[HSE06-D3(BJ)//r²SCAN+rVV10] (100) silicon with a 2×1 dimer reconstruction and every dimer atom singly H-terminated, etch step (*Si)2SiBr2 + HBr(g) → (*Si)SiBr3 + *SiH (HBr breaking the Si-Si back bond; once the site has reacted with 1 HBr), 1.18 nm² surface cell (remark: not checked against measurements): adsorption energy before reaction (negative if bound) = -0.24 eV, reaction energy (from the separated reactants to the product) = -0.50 eV
[ωB97M-V//r²SCAN+rVV10] α-cristobalite SiO2(101) terminated by 4.9 non-geminal single silanol groups per nm², reaction O-Mo(NtBu)2(NMe2)* + NH3 → O-Mo(NtBu)2(NH2)* + HNMe2 (co-reactant's ligand exchange; following O-H* + Mo(NtBu)2(NMe2)2 → O-Mo(NtBu)2(NMe2)* + HNMe2; the grafted Mo is bonded to one O of the surface), 1.63 nm² surface cell (remark: not checked against measurements): adsorption energy before reaction (negative if bound) = -0.59 eV, reaction energy (from the separated reactants to the separated products) = 0.32 eV, reaction energy (from the separated reactants to the separated products, at the best site found) = 0.25 eV, reaction energy (from the separated reactants to the adsorbed products, before desorption) = -0.35 eV, desorption energy of the gaseous product = 0.67 eV